Calculations on Zr6PtAl2 in P-62m with r2SCAN yield a mean Bader basin volume V_Bader of Zr of 18.6 Å3, a mean Bader basin volume V_Bader of Pt of 27.6 Å3 and a mean Bader basin volume V_Bader of Al of 25.0 Å3.
Calculations on FrGa(SeO4)2 in C2/m with HSE06 yield a theoretical minimum vertical gap between the valence and conduction bands of 5.10 eV, a theoretical E_g^SOC of 5.00 eV and a theoretical smallest same-k valence-to-conduction gap with SOC of 5.10 eV.
With r2SCAN+rVV10 shifted to the HSE06 gap, we obtain for RbBaMnS4 in P21/m a refractive index along the b axis at 589 nm of 2.34, an index of refraction at 589 nm along a principal axis tilted 30° from a of 2.51 and a RI at 589 nm (11° from the c axis) of 2.78.
With r2SCAN+U+rVV10, we obtain for TlCdMnCl5 in C2/c a minimum manganese–chlorine bond distance d_min of 2.36 Å, a minimum cadmium–chlorine bond distance d_min of 2.52 Å and a minimum thallium–chlorine bond distance d_min of 3.11 Å.
With r2SCAN, we obtain for TiRu4Sn3 in I4/mmm an average Bader charge of Ti of 1.48 e, an average Bader charge of Ru of -0.82 e and an average Bader charge of Sn of 0.60 e.
Calculations on K2BaUTe4 in P2/m with r2SCAN+rVV10 shifted to the HSE06 gap yield a RI at 589 nm (33° from the c axis) of 2.36, an index of refraction at 589 nm along a principal axis tilted 15° from a of 2.67 and a refractive index along the b axis at 589 nm of 2.69.
Calculations on EuZrSb2 in R-3m with r2SCAN+rVV10 yield an enthalpy of formation of -1.06 eV atom⁻¹.
With r2SCAN, we obtain for Ti3Fe4Al in P4/mmm a worst-axis resistivity scaling figure of merit ρ_0 × λ of 26.4 ×10⁻¹⁶ Ω m².
With r2SCAN, we obtain for Ti4SnGeN2 in P-6m2 a reflectance at 450 nm of 49 %, a reflectance at 550 nm of 54 %, a reflectance at 633 nm of 52 % and a reflectance at 650 nm of 52 %.
With r2SCAN, we obtain for Ca4Cu3Si in Pmm2 a reflectance at 450 nm of 42 %, a reflectance at 550 nm of 52 %, a reflectance at 633 nm of 53 % and a reflectance at 650 nm of 55 %.
With r2SCAN+rVV10, we obtain for C8H9N3O2S2 in P-1 an electron effective mass m* of 10.00 m_e.
Calculations on Co7Ga in Fm-3m with r2SCAN yield an interband contribution to ε_2 at 3 eV of 14 and an interband contribution to ε_2 at 5 eV of 5.6.
With r2SCAN, we obtain for CsRb2Au3P2 in R-3m an E_g (r2SCAN, no SOC) of 1.50 eV.
Calculations on Pt6Ga8Ge in R-3 with r2SCAN yield a 5d-projected electron count per Pt site in the occupied bands of 9.0, a mean energy of the filled platinum 5d states measured from the Fermi level of -4.20 eV, a 4s-projected electron count per Ga site in the occupied bands of 1.1, a mean energy of the filled gallium 4s states measured from the Fermi level of -7.28 eV, a 4p-projected electron count per Ga site in the occupied bands of 2.0 and a mean energy of the filled gallium 4p states measured from the Fermi level of -4.59 eV.
With r2SCAN+U, we obtain for Na2UBr6 in P-3m1 a shear elastic modulus of 7.6 GPa, a Young's modulus E of 19.5 GPa, a Poisson's ratio σ of 0.28, a density ρ of 4.26 g cm⁻³, a modulus of hydrostatic compression of 15.0 GPa and an A^U of 0.17.
Calculations on Hf3Zr2Ge4 in P21/c with r2SCAN yield an atomic volume of 18.8 Å³ per atom.
Calculations on Ba2Pd2As in C2/m with r2SCAN+rVV10 yield an interband contribution to ε_2 at 3 eV of 8.2 and an interband contribution to ε_2 at 5 eV of 4.6.
With r2SCAN, we obtain for VRhP in Pnma a 3d-projected electron count per V site in the occupied bands of 3.9, a centre of gravity of the occupied V 3d states with respect to the top of the valence band of -1.88 eV, a 4d-projected electron count per Rh site in the occupied bands of 8.2, a centre of gravity of the occupied Rh 4d states with respect to the top of the valence band of -3.74 eV, a 3p-projected electron count per P site in the occupied bands of 3.6 and a centre of gravity of the occupied P 3p states with respect to the top of the valence band of -5.40 eV.
Calculations on PdCuGe in C2/m with r2SCAN yield a closest Cu–Cu contact distance of 2.50 Å and a minimum palladium–germanium bond distance d_min of 2.50 Å.
With r2SCAN shifted to the HSE06 gap, we obtain for LaBiCu2O2S2 in P4mm a refractive index at 589 nm (E ⊥ c) of 3.01 and a refractive index n_c at 589 nm of 3.05.
With r2SCAN, we obtain for Y2ScAgN in P4/mmm an average Bader charge of Y of 1.59 e, an average Bader charge of Sc of 1.39 e, an average Bader charge of Ag of -2.50 e and an average Bader charge of N of -2.06 e.
With r2SCAN, we obtain for Mg14InSn in P4/mmm an enthalpy of formation of -0.05 eV atom⁻¹.
Calculations on Li2CuF5 in C2/c with r2SCAN shifted to the HSE06 gap yield an index of refraction at 589 nm along a principal axis tilted 11° from a of 1.63, a refractive index along the b axis at 589 nm of 1.66 and a RI at 589 nm (11° from the c axis) of 1.69.
With r2SCAN, we obtain for CaPt2Sn4 in Pnma an intraband plasma frequency of 3.30 eV, a r.m.s. Fermi speed of 4.61 ×10⁵ m/s, a resistivity–mean free path product (ρλ) of 23.6 ×10⁻¹⁶ Ω m², a lowest Drude plasma frequency of 2.81 eV, a largest principal value of ω_p of 3.88 eV and a figure of merit ρλ along the optimal transport axis of 17.9 ×10⁻¹⁶ Ω m².